First-principles data

vapor-phase ligand metathesis of InCl3 with SiH(CH3)3 giving InHCl2 and SiCl(CH3)3; ωB97X-D3(BJ); In-H distance (new bond in the first product): 1.69 Å; In-H Mayer bond order (new bond in the first product): 0.95; Hirshfeld charge on the In in the first product: 0.62 e; Si-Cl distance (new bond in the second product): 2.08 Å; Si-Cl Mayer bond order (new bond in the second product): 1.09; Hirshfeld charge on the Si in the second product: 0.39 e
amorphous Ga-Zn oxide (Ga:Zn = 2:1), Zn atom (bonded to 3 O at 1.83 to 1.90 Å), defect-free, quenched sample 6; HSE06 on r2SCAN geometries (remark: such values missed their lab check; a learned potential made the glass); quadrupole coupling C_Q of ⁶⁷Zn: 60.7 MHz
a-In-Zn-O (cation ratio In:Zn = 1:1), Zn atom (bonded to 5 O and 1 H; to 5 O without the defect; 2.13 Å from the defect) at interstitial H (charge -1; as H on metal; nearest metals Zn at 1.7 Å, Zn at 1.7 Å, Zn at 2.1 Å, In at 3.4 Å and Zn at 3.5 Å); HSE06 on r2SCAN geometries (remark: such values missed their lab check; a learned potential made the glass; usually not the lowest form at this charge; includes a lasting rearrangement of the glass); quadrupole coupling C_Q of ⁶⁷Zn: 27.7 MHz
RuF4* dissociation into RuF3* and F* on Al-terminated RuAl(100) with 7.4 preadsorbed C atoms per nm², in-plane cell area 1.07 nm²; harmonic transition-state theory on RPBE//rev-vdW-DF2 (remark: the surface itself rearranges; the layer rearranges into a lower form than its reference; the layer has a lower arrangement that the search missed; counts from the reactant's rearranged layer; the search may have missed a lower arrangement of the layer; further bonds break past the saddle); log10 of the forward rate constant in s⁻¹ (200 °C): 10.4; log10 of the forward rate constant in s⁻¹ (300 °C): 10.9; log10 of the forward rate constant in s⁻¹ (400 °C): 11.3
post-reactive complex in the gas-phase reaction of Pt(OH)F5 with H2O to give Pt(OH)2F4 and HF, total spin 1; PBE0-D3(BJ)//ωB97X-D3(BJ) (remark: not checked against measurements; strong spin-orbit coupling is left out); enthalpy at 298 K relative to the separated reactants: -79.1 kJ/mol
polar Pca2₁ phase of ZrO2 with 6.25 cat.% Mg and 6.25 cat.% Mo, no applied stress, one quasirandom Zr28Mg2Mo2O64 supercell, single-domain homogeneous reversal by way of the T phase (P4_2/nmc); HSE06 on r2SCAN+rVV10 geometries (remark: not checked against measurements); switching barrier: 16.4 meV per formula unit
boron-assisted abstraction RuF5* + B* → RuF4* + BF* on Ru(0001) precovered with 23.6 B per nm², in-plane cell area 1.02 nm²; rev-vdW-DF2 (remark: this method missed its lab check on clean surfaces' barriers; the layer has a lower arrangement that the search missed; the surface itself rearranges; the search may have missed a lower arrangement of the layer; only an estimate, as no saddle converged; the top lies below the separated reactants or products); energy of the transition state less that on the clean surface, both relative to the gas: -1.31 eV
initially bare α-MoO3(010), after replacing 7.0 O per nm² by S, reaction O(surface) + 1/2 S2(g) → S(surface) + 1/2 O2(g), surface area of 1.29 nm² per cell; r2SCAN+rVV10 (remark: not checked against measurements; the slab may be too thin); mean reaction energy (from zero up to this coverage): 1.54 eV